We ran r²SCAN on O_{S} in ordered PtS0.5Se0.5 in P-4m2 (substitution level 1/8) and found that its lattice parameter a is 3.557 Å, its c is 6.231 Å, its ⟨d⟩ from the doped site to its 4 NNs is 2.221 Å and its change in average atomic volume is -2.031 %. We ran r²SCAN on Mg5Ga4Al4 in P-1 and found that its lattice parameter a is 4.113 Å, its b lattice parameter is 7.958 Å and its c is 7.958 Å. When MgAu4CuAl2 in R-3m is calculated with r²SCAN, the lattice parameter a is 4.474 Å, the c is 21.96 Å, the calculated density is 12.17 g/cm³, the mean NN distance is 2.692 Å and the shortest nearest-neighbor distance is 2.678 Å. When Fe substituting for Ni in YPt3Ni2 in P6/mmm (1 in 12) is calculated with r²SCAN, the lattice parameter a is 5.289 Å, the c is 4.034 Å, the ⟨d⟩ from the doped site to its 6 NNs is 2.553 Å and the change in average atomic volume is 0.585 %. When Br_{S} (site 1 of 7) in ordered NbMoS3.5Se0.5 in P3m1 (substitution level 1/21) is calculated with r2SCAN+D3(BJ), the lattice parameter a is 3.267 Å, the c is 24.78 Å, the ⟨d⟩ from the doped site to its 3 NNs is 2.653 Å and the change in average atomic volume is 0.843 %. When ordered Hg0.5Zn0.5S0.25Te0.75 in P1 is calculated with GGA-PBEsol, the lattice parameter a is 4.331 Å, the b lattice parameter is 7.486 Å, the c is 8.319 Å, the calculated density is 6.817 g/cm³, the mean NN distance is 2.541 Å and the avg. distance from S to its 4 NNs is 2.536 Å. We ran r²SCAN on Ga substituting for Sn in MnSn2SbO8 in Cmmm (1 in 4) and found that its lattice parameter a is 6.480 Å, its b lattice parameter is 6.632 Å, its c is 6.214 Å, its ⟨d⟩ from the doped site to its 6 NNs is 2.004 Å and its change in average atomic volume is -3.039 %. When P_{Se} (site 2 of 9) in a sheet of HfSn4SSe9 (substitution level 1/18) is calculated with r²SCAN, the lattice parameter a is 3.778 Å, the b lattice parameter is 16.68 Å, the geometric thickness (center to center of the outermost atoms) is 3.297 Å, the ⟨d⟩ from the doped site to its 3 NNs is 2.583 Å and the change in the in-plane area per atom is -0.556 %. We ran HSE06 on InAlBAs3 in Pm and found that its lattice parameter a is 6.801 Å, its b lattice parameter is 3.866 Å, its c is 9.637 Å, its calculated density is 4.945 g/cm³, its mean NN distance is 2.262 Å and its interaxial angle β in the conventional cell is 90.34 deg. When Ga substituting for V in LuVO4 in C2/c (1 in 4) is calculated with HSE06, the lattice parameter a is 5.018 Å, the c is 11.05 Å, the ⟨d⟩ from the doped site to its 4 NNs is 1.862 Å and the change in average atomic volume is 1.970 %. When Cu3Al4 in R3m is calculated with r²SCAN, the lattice parameter a is 2.739 Å, the c is 44.64 Å, the calculated density is 5.130 g/cm³, the mean NN distance is 2.591 Å and the shortest nearest-neighbor distance is 2.545 Å. When Au substituting for V in L10 VIr in P4/mmm (1 in 16) is calculated with r²SCAN, the lattice parameter a is 2.741 Å, the c is 3.662 Å, the ⟨d⟩ from the doped site to its 12 NNs is 2.737 Å and the change in average atomic volume is 0.857 %. We ran r²SCAN on Mn_{Bi} in bismuth oxytelluride in I4/mmm (substitution level 1/10) and found that its lattice parameter a is 3.968 Å, its c is 12.80 Å, its ⟨d⟩ from the doped site to its 4 NNs is 1.904 Å and its change in average atomic volume is -0.922 %. We ran r²SCAN on Ge_{In} in Y4InSnC2 in P-6m2 (substitution level 1/4) and found that its lattice parameter a is 3.637 Å, its c is 15.81 Å, its ⟨d⟩ from the doped site to its 12 NNs is 3.513 Å and its change in average atomic volume is -0.524 %. We ran r²SCAN on VFePtPd in I-4m2 (remark: doubtful) and found that its lattice parameter a is 3.810 Å, its c is 7.754 Å, its calculated density is 12.05 g/cm³, its mean NN distance is 2.694 Å and its shortest nearest-neighbor distance is 2.694 Å. We ran r²SCAN on CaMg2S3 in P-3m1 and found that its lattice parameter a is 3.796 Å and its c is 9.309 Å.